DFT results

When CsInVBr6 [P312] is calculated with HSE, the sizes of the largest moments within atomic spheres (V) is 2.57 μB.